At the r²SCAN level, BaCu8As4 in I4/m shows a n(As 4p) per atom summed over filled states of 4.3 and a band center ε_4p − E_F of occupied As states of -3.75 eV.

According to r²SCAN, Co3PdSb8 in P2/m has a n(Sb 5p) per atom summed over filled states of 3.3 and a band center ε_5p − E_F of occupied Sb states of -3.18 eV.

At the r2SCAN+rVV10 level, C10H10Cl6CoN2 in P-1 shows a n(N 2p) per atom summed over filled states of 2.8, a centroid of the occupied N 2p PDOS (E_VBM = 0) of -7.55 eV, a n(H 1s) per atom summed over filled states of 0.6, a centroid of the occupied H 1s PDOS (E_VBM = 0) of -7.24 eV, a n(Co 3d) per atom summed over filled states of 7.3 and a centroid of the occupied Co 3d PDOS (E_VBM = 0) of -2.09 eV.

According to r²SCAN, Rh10As4P in R-3m has a n(P 3p) per atom summed over filled states of 3.3 and a band center ε_3p − E_F of occupied P states of -5.61 eV.

According to r2SCAN+rVV10, C14H14Cl2CuN2O2 in P-1 has a n(N 2p) per atom summed over filled states of 3.3, a centroid of the occupied N 2p PDOS (E_VBM = 0) of -5.37 eV, a n(H 1s) per atom summed over filled states of 0.6, a centroid of the occupied H 1s PDOS (E_VBM = 0) of -6.01 eV, a n(Cu 3d) per atom summed over filled states of 9.3 and a centroid of the occupied Cu 3d PDOS (E_VBM = 0) of -2.06 eV.

According to r²SCAN, Au2MnIn in Fm-3m has a n(In 5p) per atom summed over filled states of 2.8 and a band center ε_5p − E_F of occupied In states of -3.93 eV.

According to r2SCAN+rVV10, Fr2GeS3 in C2/m has a n(Ge 4s) per atom summed over filled states of 1.2, a centroid of the occupied Ge 4s PDOS (E_VBM = 0) of -9.51 eV, a n(Ge 4p) per atom summed over filled states of 2.2, a n(S 3p) per atom summed over filled states of 4.9 and a centroid of the occupied S 3p PDOS (E_VBM = 0) of -1.38 eV.

According to r2SCAN+rVV10, CsNiCl3-type CsCdBr3 has a n(Cs 5p) per atom summed over filled states of 6.0, a centroid of the occupied Cs 5p PDOS (E_VBM = 0) of -6.73 eV, a n(Cd 4d) per atom summed over filled states of 10, a centroid of the occupied Cd 4d PDOS (E_VBM = 0) of -7.17 eV, a n(Br 4p) per atom summed over filled states of 5.7 and a centroid of the occupied Br 4p PDOS (E_VBM = 0) of -1.29 eV.

At the r²SCAN level, Ag2FeSn3Se8 in R-3m shows a n(Ag 4d) per atom summed over filled states of 9.8, a band center ε_4d − E_F of occupied Ag states of -3.79 eV, a n(Fe 3d) per atom summed over filled states of 6.3, a band center ε_3d − E_F of occupied Fe states of -3.39 eV, a n(Sn 5s) per atom summed over filled states of 1.3 and a band center ε_5s − E_F of occupied Sn states of -8.02 eV.

According to r²SCAN, Y5Pd2Ga in I4/mcm has a n(Ga 4p) per atom summed over filled states of 2.7 and a band center ε_4p − E_F of occupied Ga states of -1.50 eV.

At the r²SCAN level, Mg7In12Sn in R-3 shows a n(Sn 5p) per atom summed over filled states of 3.2 and a band center ε_5p − E_F of occupied Sn states of -2.92 eV.

At the r²SCAN level, YAg2IO6 in R-3 shows a n(O 2p) per atom summed over filled states of 5.0 and a centroid of the occupied O 2p PDOS (E_VBM = 0) of -3.11 eV.